DFT results

## t-HfO2(101) grown on AgAlTe2(101)
r2SCAN+rVV10 results
work of separation: 0.61 J/m²
shortest distance across: 1.73 Å
interface dipole: 0.22 eV